Calculated properties

- ruthenium aluminide (space group Pm-3m, cubic), [1-10]-oriented step edge on the (110) face, 1 ML step without reconstruction, from vicinal (2 2 -1) (w_terrace = 6.0 Å), 2nd most stable step-edge termination at mid-range μ in PBEsol, CN_min = 7 (Ru), ΔN_Al = −0.5 per period referenced to bulk and terraces: RPBE on rescaled PBEsol geometries (remark: such dipoles came out smaller than the few measured ones) step-induced dipole moment μ per edge repeat (μ > 0 lowers the work function) 0.011 D
- monoclinic hafnium oxide, Ru substitutional on Hf (RuHf), charge +2, spin 1, about C1 symmetry, nucleus: O with 1 Ru at 1.98 Å and 2 Hf at 2.11 Å, 1.98 Å from the atom with the most spin: hybrid DFT (HSE06) a_iso(¹⁷O) -4.62 MHz, uniaxial hyperfine constant b of the oxygen-17 nucleus (A∥ = a + 2b) -4.46 MHz, ¹⁷O nuclear quadrupole coupling e²Qq/h -6.72 MHz, quadrupolar asymmetry parameter ηQ 0.26, site spin magnetisation (Voronoi-cell integration) 0.042 electrons, s-projected spin magnetization within the atom's PAW sphere 0.001 electrons
- phi-AgIn2: r2SCAN + Boltzmann transport (remark: this method missed its lab check) a-axis phonon-limited resistivity at 295 K 12.5 μΩ-cm, phonon-limited electrical resistivity along c at 295 K 13.8 μΩ-cm, orientationally averaged phonon-limited resistivity at 295 K 12.9 μΩ-cm
- a-InGaZnO (In:Ga:Zn = 1:1:2), O atom (bonded to 1 Ga and 2 Zn; 1.70 Å from the defect) at an O vacancy holding two H (charge +2; as one H on metal and a hydroxyl; the missing O was bonded to 1 In and 3 Zn; nearest metals Zn at 2.0 Å, Zn at 2.0 Å, In at 2.1 Å, Zn at 2.4 Å and Zn at 3.6 Å): LAK on r2SCAN geometries (remark: such values missed their lab check; a learned potential made the glass) ¹⁷O quadrupolar coupling constant C_Q -4.65 MHz
- the aqueous equilibrium [Ag(H2O)5]⁺ + C2H7NO ⇌ [Ag(C2H7NO)(H2O)]⁺ + 4 H2O, ligand, in any protonation state: ethanolamine: r2SCAN-D4/SMD//B3LYP-D4 with no outer waters (remark: the same calculation in ωB97M-V/SMD missed its lab check; the method's mean absolute error on like measurements is 8.8 log units; a structure keeps a stray imaginary mode) lg K for complex formation at 25 °C 8.3
- hexagonal La2O3(0001) hydroxylated to 10.0 OH groups/nm², C atom (in C9H17N2Zr; bonded to 3 H and N; one of 4 alike) of the adsorbed product of the step O-H* + ZrCp(NMe2)3 → O-Zr(C5H5)(NMe2)2* + HNMe2, surface coverage 0.83 nm⁻²: r2SCAN ΔSCF on r2SCAN+rVV10 geometries (remark: not checked against measurements; one of several forms of this termination; the surface is metastable, as it has a lower form; the product may have lower forms; a little less sure, as it converged slowly) C 1s XPS peak shift on the binding-energy scale, referenced to the C site bonded to 3 H and N in the gas-phase ZrCp(NMe2)3 precursor -1.77 eV, final-state (screening) part of the C 1s shift (relative to C bonded to 3 H and N in gaseous ZrCp(NMe2)3) -1.08 eV
- the gas-phase dissociative electron attachment e⁻ + MoF(NH2) → Mo(NH2)⁻ + F: ωB97M-V//ωB97X-D3(BJ) (remark: not checked against measurements) thermochemical threshold Eth(0 K) 4.97 eV
- MoO(NH3)Cl* decomposition to MoO(NH2)Cl* + H* over Mo/N-terminated β-Mo2N(001): harmonic transition-state theory on RPBE//rev-vdW-DF2 log10 of the forward rate coefficient in s⁻¹ at 200 °C -0.5, log10 of the forward rate coefficient in s⁻¹ at 300 °C 1.7, log10 of the forward rate coefficient in s⁻¹ at 400 °C 3.3, log10 of the backward rate constant in site⁻¹ s⁻¹ at 300 °C and unit coverages -0.6
- R3m InGaZnO4 with 25% of the In atoms replaced by Si (3.1×10²¹ cm⁻³), layered Ga/Zn ordering, periodically repeated neutral impurities, r2SCAN lattice of the pure host crystal, spin-orbit coupling not included: TASK on r2SCAN geometries (remark: not checked against measurements) penetration of the Fermi level into the conduction band 1.837 eV
- the reaction AlF2* → AlF* + F* on Rh(211): optB88-vdW//rev-vdW-DF2 (remark: the same calculation in rev-vdW-DF2 missed its lab check) transition-state energy relative to the adsorbed reactant 0.79 eV
- polar o-phase (Pca21) ZrO2(001) capacitor with NiO2-terminated LaNiO3(001) top and bottom electrodes shorted together, 8 cation planes thick, cubic perovskite LaNiO3 strained to fit the film, abrupt single-domain model, polarization counted from cubic fluorite: r2SCAN+rVV10 (remark: not checked against measurements) mean bulk cation–anion polar displacement along the out-of-plane direction 0.29 angstrom
- amorphous MoO3 slab with a surface OH density of 4.1 per nm², modeling the native oxide on molybdenum, reaction [C4H9S]* + HfCl4 → Cl* + [C4H9S]HfCl3 at a full inhibitor layer of butanethiol (bound by BuSH + OH* → C4H9S* + H2O; 4.1 per nm²), A = 1.46 nm², P = 10 Pa: transition-state theory on rev-vdW-DF2//r2SCAN+rVV10 (remark: not checked against measurements; from a constrained structure, not a true saddle; one patch of a glass that a learned potential made; the products lie above the transition state; the separated products may be too high; with estimated vibrations) log10 of the net rate per site in s⁻¹ at 150 °C, for this reaction in the absence of competing ones -10.0, log10 of the net rate per site in s⁻¹ at 250 °C, for this reaction in the absence of competing ones -8.3, log10 of the net rate per site in s⁻¹ at 350 °C, for this reaction in the absence of competing ones -7.0
- dissociation of SiClN(C(CH3)(NCH3))(CH3)* into Me-amd* and SiCl* on the Si-terminated IrSi(011) surface (axes b < a < c), Me-amd: N,N'-dimethylacetamidinate: harmonic transition-state theory on r2SCAN+rVV10//rev-vdW-DF2 (remark: the same calculation in rev-vdW-DF2 missed its lab check on barriers) log10 of the forward rate coefficient in s⁻¹ at 200 °C 0.5, log10 of the forward rate coefficient in s⁻¹ at 300 °C 2.6, log10 of the forward rate coefficient in s⁻¹ at 400 °C 4.0, log10 of the backward rate constant in site⁻¹ s⁻¹ at 300 °C and unit coverages 6.9
- reaction Cu(P(CH3)3)(acac)* + H* → Cu(P(CH3)3)* + Hacac* on Al-terminated θ-CuAl2(001), Hacac: acetylacetone (enol), acac: acetylacetonate: rev-vdW-DF2 (remark: this method missed its lab check; a bond is so stretched that an adsorbate may be little more than its pieces; the barrier may be far too high, as the path may not begin at the reactant's lowest pose; probably too high; only an estimate, as no saddle converged) barrier height from the separately adsorbed reactants 1.76 eV
- gaseous Al(CH3)2Cl, 10 Pa mixed with 100 Pa of N2: CCSD(T)//PBE0-D3(BJ) (remark: not checked against measurements) base-10 logarithm of the equilibrium fraction of formula units that are monomeric at 100 °C -1.9, base-10 logarithm of the equilibrium fraction of formula units that are monomeric at 200 °C -0.2, base-10 logarithm of the equilibrium fraction of formula units that are monomeric at 300 °C 0.0, base-10 logarithm of the equilibrium fraction of formula units that are monomeric at 400 °C 0.0
- gas-phase reaction NbOCl3 → NbOCl2 + Cl: CCSD(T)//PBE0-D3(BJ) (remark: not checked against measurements) ΔHr(T = 298 K) 428.3 kJ mol⁻¹
- InGaZnO4 (space group P2/m), F on O's site next to N on O's site, Ga and Zn ordered in rows, charge +1, spin 1/2, on the O site with 2 Ga and 2 Zn at a mean 2.03 Å and the O site with 3 In and 1 Zn at a mean 2.12 Å, about Cs symmetry, nucleus: Zn with 4 O at 1.94 to 2.02 Å, 2.57 Å from the atom with the most spin: DD-PBE0 on HSE06 geometries eQV_zz/h (⁶⁷Zn) 8.79 MHz, site spin magnetisation (Voronoi-cell integration) 0.015 electrons
- iridium (space group Fm-3m, cubic), [010]-oriented step edge on the (100) face, no reconstruction, monolayer-high: RPBE on rescaled PBEsol geometries (remark: the same calculation in r2SCAN+rVV10 missed its lab check) E_step per unit length (extrapolated to L → ∞ from terrace widths L = 5.8–13.4 Å) 100.6 meV/Å
- reaction SiHClI2(g) + e⁻ → SiHClI⁻(g) + I(g): CCSD(T)//ωB97X-D3(BJ) (remark: not checked against measurements) thermochemical threshold Eth(0 K) 0.40 eV
- pristine C54 TiSi2(001), O atom (bonded to C, and to Si and Ti of the surface) of intact adsorbed CoCp(CO)2, surface coverage 0.64 nm⁻²: PBEsol ΔSCF on r2SCAN+rVV10 geometries (remark: its lab check passed, but had no case like this; the thin slab distorts; the surface is metastable, as it has a lower form; at best metastable, as a reacted form is lower; a bond of the surface opens) Fermi-referenced O 1s XPS binding energy calibrated to a single measured peak 531.80 eV
- the aqueous cleavage of the Si-N bond of Si(NH2)3-NHSi(NH2)3 (a cluster model of silicon nitride) by HF with H3O⁺, 3 further explicit waters, etchant at 1 mol/L, its parts already together, associative path: PBE0-D3(BJ)/SMD//B3LYP-D4 (remark: this method missed its lab check) G_rel of the reactant complex (RC) at 25 °C, with the infinitely separated reactants set to zero -85.1 kJ mol⁻¹, ΔG_TS1 relative to the sum of the isolated reactants (Si–F bond making, T = 25 °C) -58.0 kJ mol⁻¹, free energy of intermediate 1 (adduct) at 25 °C with respect to the separated reactants -123.8 kJ mol⁻¹, free energy of the hydrogen-transfer transition state TS2 with respect to the isolated reactants at 25 °C -103.4 kJ mol⁻¹, free energy of intermediate 2 (an adduct) with respect to the isolated reactants at 25 °C -138.3 kJ mol⁻¹, G(TS3, Si-O forming) − G(separated reactants) at 25 °C -82.3 kJ mol⁻¹
- aqueous Si–Si bond cleavage in Si(SiH3)F2-SiH3 (a cluster model of silicon) by H2O with the assistance of NH3, microsolvated by 3 extra waters, 1 mol/L etchant, associative route: LC-ωPBE-D3(BJ)/SMD//B3LYP-D4 (remark: this method missed its lab check; the change with temperature is unreliable) log10 k (Eyring, per bond, k in s⁻¹, 80 °C, 1 M etchant) 3.8
- O at the coincidence interface of Mo(110) with O-terminated α-quartz SiO2(0001), solute coverage 1 atom per 1.19 nm², 17:6 coincidence cell, 4.7° rotation, SiO2 strained -0.9% and -4.3%: DFT (r2SCAN) (remark: this method missed its lab check; an idealized interface, with no sites tried inside the SiO2; the partner has distorted; the conductor would break within itself first; the fracture surfaces are metastable; the bare oxygen-rich face may have a lower form) effect of solute on work of separation, per solute atom, Rice-Wang (positive = cohesion-enhancing, negative = embrittling), Mo-side fracture surface carrying the solute -1.29 eV, change in ideal work of separation per area, solute remaining on the Mo surface -0.17 J m⁻²
- alpha-Si3N4 (space group P31c), Re on Si's site, on the 6c site with 4 N neighbours at a mean 1.74 Å, with the pure elements as reservoirs: hybrid DFT (HSE06) (remark: a hybrid suits this metal reservoir poorly; not checked against measurements) E_f(q = -3, EF = E_VBM) 19.84 eV, E_f(q = -4, EF = E_VBM) 25.59 eV
- bare (110) face of molybdenum, bis(ethylcyclopentadienyl)ruthenium adsorbed on a full inhibitor layer of 3-hexyne (bound by hexyne → C6H9* + ½ H2; 3.3 per nm²), less one molecule per cell,, in-plane cell area 1.54 nm²: transition-state theory on rev-vdW-DF2//r2SCAN+rVV10 (remark: not checked against measurements; with estimated vibrations) log10(k_des/s⁻¹) for molecular desorption at 150 °C 12.2
- HfO2, tetragonal, S.G. P42/nmc, 12.5% of cation sites occupied by Ti, zero stress, one Hf28Ti4O64 special quasirandom structure (SQS): hybrid DFT (HSE06) (remark: the same calculation in r2SCAN+rVV10 missed its lab check; the tetragonal cell is distorted, and is tetragonal only on average; the cell is held, and may deform if free; linear only in small fields) one third of the trace of the static dielectric tensor at fixed strain 40.9, lowest principal low-frequency permittivity at constant strain, electronic plus ionic 19.8, intermediate principal low-frequency dielectric constant at constant strain, ionic plus electronic 40.8, highest principal component of the static clamped-strain permittivity 62.0
- amorphous TiO2 with 4.1 OH per nm², reaction C2H3O2* + H2 → AcOH + H* at a full inhibitor layer of acetic acid (bound by AcOH + OH* → C2H3O2* + H2O; 4.1 per nm²), 1.46 nm² cell, gas at 10 Pa: transition-state theory on r2SCAN+rVV10 (remark: this method missed its lab check on layers' densities and losses; a higher saddle may lie on the way; one patch of a glass that a learned potential made) kB T² d ln k/dT for the reaction from the adsorbed state at 250 °C 1.70 eV, log10 of the pre-exponential factor for the reaction from the adsorbed state in s⁻¹ at 250 °C 11.4, log10(k/s⁻¹) from the adsorbed state at 250 °C -4.9, log10 of the back-reaction rate constant in s⁻¹ at 250 °C 10.1, lg of the reactive collision probability at the surface at 250 °C -20.0
- a-Al2O3 with a surface OH coverage of 7.2 per nm², H2 adsorbed on a full inhibitor layer of butylphosphonic acid (bound by BuPO3H2 + OH* → PC4H10O3* + H2O; 5.4 per nm²), A = 1.11 nm², P = 10 Pa: transition-state theory on optB88-vdW//r2SCAN+rVV10 (remark: r2SCAN+rVV10 missed its lab check on layers' densities and losses; one patch of a glass that a learned potential made; the reference surface relaxed to a lower form; the slab has a lower form) log10 θeq of the intact molecule at 250 °C, neglecting reactions -7.4
- unsupported 6-cation-layer (100) slab cleaved from ferroelectric o-ZrO2 (Pca21), c-axis polarization, NH-for-O substitution on both sides of the slab (2 per side, cell area 26 Å²): PBEsol on r2SCAN+rVV10 geometries (remark: not checked against measurements; sensitive to the arrangement of H) magnitude of the vacuum-level offset between the two faces 0.00 eV
- wurtzite AlN alloyed with Ca and Ti at 8.33% and 8.33% of the cation sites, respectively, (0001) film, biaxial strain ε = -1%, one quasi-random cation arrangement in an Al40Ca4Ti4N48 cell: DFT (LDA) (remark: not checked against measurements) static relative permittivity εr normal to c at constant strain 9.26, static dielectric constant along c at fixed strain 11.62
- the aqueous cleavage of the Si-Si bond of Si(OH)3-SiH3 (a cluster model of silicon) by H2F3⁻, 3 further explicit waters, etchant at 1 mol/L, associative path: ωB97M-V/C-PCM//B3LYP-D4 (remark: this method missed its lab check) ΔG‡ at 25 °C (maximum rise in G from the reactants or any prior minimum) 54.4 kJ mol⁻¹, log10 k (Eyring, per bond, k in s⁻¹, 25 °C, 1 M etchant) 3.3
- OH-terminated α-cristobalite SiO2(101) bearing 4.9 single Si–OH groups per square nanometer, C atom (in a molecule with no bond to the surface; bonded to 3 H and O) of intact adsorbed MeOH, surface coverage 0.61 nm⁻²: PBEsol ΔSCF on r2SCAN+rVV10 geometries (remark: not checked against measurements) binding-energy shift of the C 1s XPS peak relative to C attached to 3 H and one O in gaseous methyl alcohol 0.16 eV